Calculated properties

| Compound | Space group | Method | Result |
|---|---|---|---|
| RbLiHfF<sub>6</sub> | P312 | DFT (PBEsol) | isotropic shear modulus μ (Hill approximation) 11.38 GPa; E<sub>VRH</sub> 29.60 GPa; elastic tensor component C<sub>11</sub> 45.88 GPa; elastic tensor component C<sub>12</sub> 20.33 GPa; elastic tensor component C<sub>13</sub> 15.07 GPa |
| TlMgInI<sub>2</sub>Br<sub>4</sub> | C2 | PET-OMAD-S+D3(BJ) (machine-learned potential) | isotropic shear modulus μ (Hill approximation) 6.63 GPa; E<sub>VRH</sub> 18.09 GPa; Poisson's ratio ν<sub>H</sub> in the Hill approximation 0.364; polycrystalline P-wave velocity 2.449 km s⁻¹; polycrystalline shear wave velocity 1.133 km s⁻¹; Debye temperature Θ<sub>D</sub> from the average sound velocity 118.8 K |